Calculated properties

Be diffusing by the vacancy mechanism in ScAl [Pm-3m] (substitutional on the Al site, paired with an Al vacancy, chemical potentials limited by the elemental phases or spontaneous vacancy formation, competing compounds neglected) was studied in optB86b-vdW on r²SCAN geometries (remark: the same calculation in r2SCAN missed its lab check; the whole cell distorts, so it may depend on the cell's size; an upper bound; diffusion in real samples may be far faster), where its Sc-rich activation energy for diffusion via equilibrium vacancies equals 3.03 eV and its Al-rich activation energy for diffusion via equilibrium vacancies equals 3.99 eV.
Within PBEsol on r²SCAN geometries, Ge diffusing by the vacancy mechanism in zirconium disilicide (ZrSi2) [Cmcm] (Si-site substitution with a V_Si partner, c < a < b setting, rich conditions bounded by elemental references or zero vacancy formation energy, other phases neglected) (remark: the same calculation in r2SCAN missed its lab check; diffusion in real samples may be far faster) is found to have a Zr-rich activation energy for diffusion via equilibrium vacancies of 1.12 eV and a Si-rich activation energy for diffusion via equilibrium vacancies of 2.26 eV.